Simulation summary

| Crystal | Space group | Case | Method | Remark | Result |
|---|---|---|---|---|---|
| mercury beryllium selenide (Hg3BeSe4) | No. 121 | - | HSEsol | - | ΔEf -0.46 eV/atom |
| zinc indium telluride (Zn5In2Te8) | No. 5 | temperature: 900, bands: hse06, carriers: electrons, doping: 19 | strained cells' stresses (r2SCAN+rVV10) | - | P-wave modulus (AMSET input) 69 GPa |
| W3As2O12 | No. 14 | - | HSE06 | without LO-TO splitting | ω_max(Γ) 1056 cm-1 |
| C14 Nb2Co3Si | - | - | r2SCAN | - | intermediate-to-maximum principal plasma frequency ratio 0.89; solar absorptance of a flat surface 37 %; daylight transmittance at a film thickness of 200 nm 0.00 %; −Re(ε)/Im(ε) at a wavelength of 555 nm 0.00; R at 555 nm 57 %; difference in reflectivity between polarization directions at a wavelength of 555 nm 0 points |